Calculated properties

Q: What does PBEsol + Landauer transport give for the fcc Cu Σ13 (320)[001] symmetric tilt GB with Si at the boundary (substituting for Cu, 1.45 solute atoms per nm²) (remark: the same calculation in r2SCAN missed its lab check on pure metals' clean boundaries; may not be converged)?
A: The specific resistance added to the clean boundary's is 0.067 fΩ m², the specific resistance is 0.183 fΩ m², the mean electron reflection probability is 17.6 % and the Landauer conductance per area is 0.9619 ×10¹⁵ S/m².

Task: estimate the r²SCAN + Landauer transport result for an C guest atom in an interstitial hole of the asymmetric 64° (8 -9 1 12)/(3 2 -5 -18) grain boundary of A3 (hcp) Ru (site ranked 21 of 106 from the most stable by a learned potential, 0.8 solute atoms per nm²) (remark: this method missed its lab check on pure metals' clean boundaries).
Answer: specific resistance added to the clean boundary's -0.001 fΩ m², specific resistance 0.690 fΩ m², mean electron reflection probability (incident from the (8 -9 1 12) grain) 53.4 %, mean electron reflection probability (incident from the (3 2 -5 -18) grain) 55.3 % and Landauer conductance per area 0.7877 ×10¹⁵ S/m²